Simulation summary

* tetragonal Ta3Ga2 [P4/mbm, tetragonal], substitutional lead on the gallium site, 1 of 12 replaced: DFT (PBEsol) (remark: doubtful: it includes the strain energy of another functional's geometry) substitutional energy 2.85 eV